Hg3Te2S (space group Imm2, no. 44) (temperature: 300, doping: 20) was studied in scattering in proportion to the density of states in r2SCAN with spin-orbit coupling, where its S (n-type, 10²⁰ cm⁻³, 300 K, τ ∝ 1/DOS) equals -1 uV/K and its Seebeck coefficient α at 300 K for 10²⁰ cm⁻³ hole doping with relaxation time τ ∝ 1/DOS equals 35 uV/K.

NaGeAs (space group R3m, no. 160) (temperature: 300, doping: 20) was studied in scattering in proportion to the density of states in r2SCAN with spin-orbit coupling, where its S (n-type, 10²⁰ cm⁻³, 300 K, τ ∝ 1/DOS) equals -86 uV/K and its Seebeck coefficient α at 300 K for 10²⁰ cm⁻³ hole doping with relaxation time τ ∝ 1/DOS equals 121 uV/K.

Li2TbGa (space group Fm-3m, no. 225) (temperature: 300, doping: 20) was studied in scattering in proportion to the density of states in PBEsol with spin-orbit coupling, where its S (n-type, 10²⁰ cm⁻³, 300 K, τ ∝ 1/DOS) equals -29 uV/K and its Seebeck coefficient α at 300 K for 10²⁰ cm⁻³ hole doping with relaxation time τ ∝ 1/DOS equals -27 uV/K.

Within scattering in proportion to the density of states in r2SCAN with spin-orbit coupling, Bi2Sb2Se3 (space group R-3m, no. 166) (temperature: 300, doping: 20) is found to have a S (n-type, 10²⁰ cm⁻³, 300 K, τ ∝ 1/DOS) of -13 uV/K and a Seebeck coefficient α at 300 K for 10²⁰ cm⁻³ hole doping with relaxation time τ ∝ 1/DOS of 18 uV/K.

Li2TbIn (space group Fm-3m) (temperature: 300, doping: 20) was studied in scattering in proportion to the density of states in PBEsol with spin-orbit coupling, where its S (n-type, 10²⁰ cm⁻³, 300 K, τ ∝ 1/DOS) equals -20 uV/K and its Seebeck coefficient α at 300 K for 10²⁰ cm⁻³ hole doping with relaxation time τ ∝ 1/DOS equals -9 uV/K.